Computed values

Formula; Symmetry; System; Method; Remark; Result
monoclinic TaNbO4; No. 12; (110) face, O-terminated, with O and Ta beneath, from the bulk band edges; HSE06; -; ionization potential 3.91 eV
orthorhombic Ba2ZnBi2; No. 72; H interstitial defect; r2SCAN+rVV10 with HSE06 band edges; further charges may be stable; "transition level above valence band (+1/-1) 0.03 eV; transition level below conduction band (+1/-1) 0.52 eV"
monoclinic Sr2Cu(PO4)2; No. 12; -; r2SCAN; -; "nearest neighbours (P–O) 1.51 Å; nearest neighbours (Cu–O) 1.94 Å; nearest neighbours (Sr–O) 2.47 Å"
tetragonal YBi2Cu2O4Se2; No. 139; (105) face, O-terminated, with Cu, O and Se beneath; r2SCAN; -; outer atoms move out from slab middle (O) -0.28 Å
Hf2AlGe3; Amm2; (100) surface, ending in half a plane of HfGe2 over HfAlGe; r2SCAN; -; tensile surface stress averaged over directions 1.8 N/m
orthorhombic TiNiSi; No. 62; dilute B at the Si position; r2SCAN; -; "heat of solution at saturation 0.75 eV; change of volume -7.3 Å³ per solute atom"
GaN; -; complex of Zn at the Ga position and the Ga self-interstitial; r2SCAN; "Zn_Ga–Ga_i(+2) has rearranged away from the named sites; Zn_Ga–Ga_i(0) has rearranged away from the named sites"; transition level above valence band (+2/0) 2.52 eV
rhombohedral NpO2F2; No. 166; -; r2SCAN+rVV10; -; "layer electron affinity 7.17 eV; layer thickness between outermost nuclei 3.46 Å; layer spacing in the crystal 5.00 Å; shortest contact between layers 2.86 Å"
TbPS4; I41/acd; (213) surface, ending in S (out of PS) over 2 S (out of Tb2S2), S, 2 S, 2 Tb (out of Tb2S2), P (out of PS) and P3S3, from the bulk band edges; r2SCAN; 4f levels left out; electron affinity 4.15 eV
C2H8Cl2CuN4; C2/c; (100) surface, ending in H over H, C, H, H and H; r2SCAN+rVV10; -; tensile surface stress averaged over directions 0.1 N/m
W2Ga5; P4/mbm; (100) surface, ending in half a plane of Ga over Ga and Ga; r2SCAN; -; work function 4.79 eV
rhombohedral Sr3WO6; No. 148; Sr self-interstitial; r2SCAN with HSE06 band edges; further charges may be stable; emission width at 300 K (hole capture at charge +1) 0.69 eV